Computed values

Compound; Space group; System; Functional; Density of states within about 0.2 eV of the Fermi level [states/eV per atom]; Mean Fermi velocity [10⁵ m/s]; Energy relative to the unstrained cell [meV/atom]; Mean in-plane stress, positive in tension [GPa]
Ag3As; Pmm2; biaxial ε∥ = +1%, (001) plane; rev-vdW-DF2; 0.315; 7.063; 0.998; 0.874